{"formula": "gaseous W(vinyl)F5", "xc": "PBE0-D3(BJ)", "distance from the central W to the ligand C atom [Å]": 2.091, "shortest W–F bond distance between the central atom and a ligand [Å]": 1.844, "upper end of the range of central W to ligand F distances [Å]": 1.862, "IAO charge on the central W [e]": 2.33, "central-atom W charge from Bader charge analysis [e]": 3.30}
{"formula": "transition state of the gas-phase silylation WH2Cp2 + SiH4 → WH2(SiH3)Cp + CpH", "case": "step 2 of 2 along the singlet reaction coordinate", "xc": "ωB97X-D3(BJ)", "W–C distance (bond broken in the reaction) [Å]": 2.18, "bond order (Mayer) of the W–C bond broken on going from reactants to products": 1.83, "H–Si distance (bond broken in the reaction) [Å]": 2.24, "bond order (Mayer) of the H–Si bond broken on going from reactants to products": 0.16, "W–Si distance (bond formed in the reaction) [Å]": 2.50, "Mayer bond index of the W-Si bond that the reaction creates": 0.92}
{"formula": "gaseous W(CO)3", "case": "name: tricarbonyltungsten", "xc": "ωB97X-D3(BJ)", "W(center)–C(ligand) distance [Å]": 1.914, "C–W–C angle [°]": 86}
{"formula": "gaseous W(CO)2(NO)⁺", "case": "singlet, cation of: dicarbonyl(nitrosyl)tungsten", "xc": "ωB97X-D3(BJ)", "W(center)–C(ligand) distance [Å]": 1.979, "W–N interatomic distance [Å]": 1.774, "C–W–C angle [°]": 88, "θ_C-W-N [°]": 88}
{"formula": "transition state of the gas-phase ligand exchange WH2Cp2 + AlCl3 → WH2CpCl + AlCpCl2", "case": "step 1 of 2 along the singlet reaction coordinate", "xc": "ωB97X-D3(BJ)", "W–C distance (bond broken in the reaction) [Å]": 2.20, "bond order (Mayer) of the W–C bond broken on going from reactants to products": 2.42, "Al–Cl distance (bond broken in the reaction) [Å]": 2.17, "bond order (Mayer) of the Al–Cl bond broken on going from reactants to products": 0.88, "W–Cl distance (bond formed in the reaction) [Å]": 3.04, "Mayer bond index of the W-Cl bond that the reaction creates": 0.30}
{"formula": "gaseous W(CO)2⁺", "case": "quartet, cation of: dicarbonyltungsten", "xc": "ωB97X-D3(BJ)", "remark": "a ground state's spin is unsure", "W(center)–C(ligand) distance [Å]": 1.988, "C–W–C angle [°]": 88}
{"formula": "gaseous WEtF5", "case": "name: ethylpentafluorotungsten", "xc": "ωB97X-D3(BJ)", "W(center)–C(ligand) distance [Å]": 2.106, "shortest center-to-ligand W-F distance [Å]": 1.846, "largest W–F separation between centre and ligand [Å]": 1.858, "smallest angle subtended at tungsten by its carbon and fluorine neighbours [°]": 81, "widest C–W–F angle [°]": 151, "minimum bond angle θ(F–W–F) [°]": 82}
{"formula": "the gas-phase ligand exchange WH2Cp2 + Al(CH3)3 → WH(CH3)Cp2 + AlH(CH3)2", "xc": "ωB97X-D3(BJ)", "interatomic distance R(W-C) of the newly created bond in the first product [Å]": 2.24, "Mayer bond index for the W-C bond formed in the first product": 0.98, "Hirshfeld atomic charge of tungsten in product 1 [e]": 0.25, "interatomic distance R(Al-H) of the newly created bond in the second product [Å]": 1.59, "Mayer's bond order for the new aluminum-hydrogen bond in the second-listed product": 0.94, "net charge on Al in the second product from Hirshfeld population analysis [e]": 0.55}